Computed values

We ran r2SCAN meta-GGA on substitutional bismuth on the arsenic site (Bi_As) (6-fold site) in PtLa2As2 in #194 (on 1 of 12 sublattice sites) and found that its electronic DOS in a window of about ±0.4 eV centered on the Fermi energy is 0.184 states/eV per atom. We ran r2SCAN meta-GGA on substitutional lanthanum on the barium site (La_Ba) in Au2SrBa4O8 in #139 (on 1 of 12 sublattice sites) (remark: doubtful: the moment doesn't fit the electron count, so bands are partly filled on this k-mesh) and found that its net spin magnetization integrated over the cell is 0.556 μ_B and its maximum atom-resolved spin moment is 0.123 μ_B. When rock-salt MgSe in Fm-3m is calculated with r2SCAN meta-GGA, the V/N is 20.4 Å³/atom. When SrPo(001) surface in #225 (6.8 Å thin film) is calculated with HSE06 hybrid DFT, the γ_surf is 0.26 J m⁻². When Zn2Ni3Ti(101) surface in #123 (10.5 Å thin film) is calculated with DFT-LDA, the electronic DOS in a window of about ±0.2 eV centered on the Fermi energy is 0.771 states/eV per atom. We ran HSE06 hybrid DFT on neutral interstitial hydrogen (H_i) in Rh6HfGe3P in #187 (cell size N_atoms = 33) and found that its electronic DOS in a window of about ±0.4 eV centered on the Fermi energy is 0.319 states/eV per atom. We ran HSE06+D3 on BiS2 in #12 and found that its V/N is 24.1 Å³/atom. When the (11-20) surface of SrAu6Ge in R-3m (10.3 Å film) is calculated with r2SCAN meta-GGA, the WF is 4.70 eV. We ran SevenNet-l3i5 (machine-learned potential) on substitutional chromium on the aluminum site (Cr_Al) in AlNb2C MAX phase (on 1 of 8 sublattice sites) and found that its substitution energy is 2.57 eV. When Ta3W2Mo2 in P-1 is calculated with r²SCAN+SOC, the electronic DOS in a window of about ±0.2 eV centered on the Fermi energy is 0.598 states/eV per atom. As measured, undoped Al2BaO4 (P63) has a band gap of 5.8 eV (approximate). We ran DD-r²SCANH on substitutional iron on the aluminum site (Fe_Al) in Al2BaO4 in #182 (x_Fe = 25%) and found that its calculated largest energy gap near the Fermi level is 6.882 eV, its calculated occupied-unoccupied gap is 6.882 eV, its net spin magnetization integrated over the cell is 5 μ_B and its maximum atom-resolved spin moment is 4.220 μ_B. We ran DFT (PBEsol) on HgLiRb2F6 in #225 and found that its enthalpy of formation is -2.18 eV per atom. We ran r²SCAN+D3(BJ)-ATM+SOC on the (11-20) surface of K5LiSb2 in R-3m (11.9 Å film) (remark: doubtful: it includes the strain energy of another functional's geometry) and found that its γ_surf is 0.35 J m⁻². We ran SevenNet-0 (machine-learned potential) on Ga2InTi9N3 in #164 and found that its isotropic shear modulus μ (Hill approximation) is 62.95 GPa, its polycrystalline Young's modulus (Hill) is 165.3 GPa, its maximum zone-centre phonon frequency ω_max of the modelled cell is 455.0 cm⁻¹, its Poisson's ratio (Voigt–Reuss–Hill average) is 0.313, its longitudinal wave speed cL in a polycrystal is 6.389 km/s and its speed of sound (shear waves, polycrystal) is 3.331 km/s. When SnAlBa2As in #11 is calculated with GAM, the enthalpy of formation is -0.25 eV per atom. We ran r2SCAN meta-GGA on a neutral aluminum vacancy defect (Vac_Al) (site 2 of 3) in Al6PAs5 in #115 (48-atom supercell, elemental reference states) (remark: doubtful: the cell, or its vacuum, may be too small for this result) and found that its E_form is 3.99 eV.